r2SCAN+D3(BJ) gives an As_{S} center (next to 3 Pt) in trigonal SnPtS4 (P-3m1) (substitution level 1/16) a total magnetization of the cell of 0.938 Bohr magnetons and a maximum local spin moment of 0.175 Bohr magnetons. r2SCAN predicts that Sc4InAlGa2N8 (P2/m) has a calculated bandgap of 1.33 eV. non-SCC DFTB+LJ (tight binding) gives a freestanding sheet of hexagonal boron nitride (P-6m2) (number of layers: 2) a harmonic average of the effective mass of holes over crystal directions of 0.654 mₑ. PBEsol predicts that orthorhombic lithium chromate(V) (Pmn2_1) has a lattice parameter a of 6.263 Å, a b lattice parameter of 5.402 Å and a cell length c of 4.920 Å. PBEsol predicts that the (010) surface of C54 TiSi2 (Fddd) (10.3 Å film) has an E_vac − EF of 4.68 eV. As measured, TiSi2 (Fddd) has a work function of 3.95 eV. PBE gives a Se_{Br} center in tetragonal caesium silver indium bromide (I4/mmm) (substitution level 1/18) an average bond length at the dopant site (2 nearest neighbors) of 2.524 Å and a relative change in volume per atom of 6.694 %. r2SCAN+D3(BJ) gives a freestanding sheet of monoclinic Nb2SeS3Br4 (Cm) (number of layers: 2) an avg. NN distance rNN of 2.426 Å, a vertical height h between the lowest and highest atoms of 10.56 Å and a mean interlayer distance of 6.497 Å. r2SCAN+D3(BJ) gives a sheet of BiSbSe3 (R3m) (3 layers) (remark: doubtful) an EA of 4.90 eV. r2SCAN gives a (11-20)-oriented hexagonal BaAgBi surface (P6_3/mmc) (t_film = 4.9 Å) a surface energy per unit area of 0.60 J m-2. PBEsol gives YScTa2O8 (P2) an elastic Debye temperature θD of 384.6 K. LDA gives a freestanding sheet of orthorhombic WMoO6 (Pmn2_1) (1-layer-thick film) (remark: doubtful) an EA of 7.29 eV. r2SCAN predicts that monoclinic TaVN2 (Cm) (remark: doubtful) has an electronic DOS in a window of about ±0.4 eV centered on the Fermi energy of 0.220 states/eV per atom. TPSS predicts that monoclinic Sr2CaMgC4O12 (Pm) has a CBM effective mass of 2.17 mₑ. rVV10 gives a freestanding sheet of rhombohedral PbBi2Se4 (R-3m) (number of layers: 2) an EA of 5.24 eV. SevenNet-l3i5 (machine-learned potential) predicts that orthorhombic Hf2ZrTaSi8 (C222) has a bulk modulus of 141 GPa. PBE+D3(BJ) gives CdGeCl6 (R3) a second-order elastic constant C33 of 19.08 GPa, a second-order elastic constant C44 of 4.28 GPa and a Poisson's ratio from the Hill-averaged bulk and shear moduli of 0.294. PET-OMat-S (machine-learned potential) predicts that CdSnSb2 (P3m1) has a heat of formation of 0.01 eV/atom. LDA gives triclinic Cd3Br2Cl4 (P-1) a volume of 23.6 A^3/atom. HSE06 predicts that a neutral In vacancy in InGa3Se4 (P21/m) (32-atom cell) (remark: doubtful) has a calculated widest gap in the density of states around EF of 1.440 eV, a total magnetization of the cell of 0.250 Bohr magnetons and a maximum local spin moment of 0.027 Bohr magnetons. LDA predicts that a (11-20)-oriented CuPt-ordered InGaAs2 surface (R3m) (t_film = 6.3 Å) has an EA of 4.72 eV. HSE06 gives a (110) film of AlAs (about 8 Å thick, with P for the outermost As) an EA of 4.09 eV. LDA gives a Nb_{Zr} center in tetragonal zirconium(IV) oxide (substitution level 1/8) a total magnetization of the cell of 0.971 Bohr magnetons and a maximum local spin moment of 0.407 Bohr magnetons. PBEsol predicts that cuprite-type disilver oxide has a lattice parameter a of 4.704 Å, a theoretical density of 7.394 g cm⁻³, an avg. NN distance rNN of 2.037 Å and a shortest interatomic distance of 2.037 Å. Experiment gives it a = 4.74 Å (C3 (cuprite type), diffraction) and a density of 7.1 g/cm³ (293 to 298 K). PBE predicts that Sb substituting for Ge in SnGe (P63mc) (1 in 18) (remark: doubtful: it includes the strain energy of another functional's geometry) has an energy of substitution of 0.30 eV.